Computed values

Calculations on Th₂CN [R3̄m] with the RPA on formation and cohesion (on r2SCAN's orbitals) yield a formation energy E_f at the RPA level of -1.01 eV/atom.

With the RPA on formation and cohesion (on r2SCAN's orbitals), we obtain for MgNi2Al [Fm-3m] a formation energy E_f at the RPA level of -0.39 eV/atom and an E_coh (RPA) of 3.66 eV/atom.

Calculations on hexagonal osmium monoboride with the RPA on formation and cohesion (on r2SCAN's orbitals) yield a formation energy E_f at the RPA level of -0.22 eV/atom and an E_coh (RPA) of 7.36 eV/atom.

Calculations on MnFeCoSi [F-43m] with the RPA on formation and cohesion (on r2SCAN's orbitals) (remark: from α-Mn and ferromagnetic hcp Co) yield a formation energy E_f at the RPA level of -0.27 eV/atom.

Calculations on Sr2N [R-3m] with the RPA on formation and cohesion (on r2SCAN's orbitals) yield a formation energy E_f at the RPA level of -0.62 eV/atom and an E_coh (RPA) of 3.23 eV/atom.

With the RPA on formation and cohesion (on r2SCAN's orbitals), we obtain for tungsten phosphide [P6̄m2] a formation energy E_f at the RPA level of -0.41 eV/atom and an E_coh (RPA) of 6.30 eV/atom.

With the RPA on formation and cohesion (on r2SCAN's orbitals), we obtain for In₃AgCu₂Mg₈ [P4/mmm] (remark: from fcc In) a formation energy E_f at the RPA level of -0.09 eV/atom.

Calculations on Co2P [Fm-3m] with the RPA on formation and cohesion (on r2SCAN's orbitals) (remark: from ferromagnetic hcp Co) yield a formation energy E_f at the RPA level of -0.41 eV/atom. When Co2P (Pnma) is measured, the formation enthalpy is -196 kJ/mol, or -0.677 eV/atom (298 K).